First-principles data

Formula, Space group, Method, Bulk modulus [GPa]
Hg4SSe2Te, P3m1, DFT (r2SCAN), 48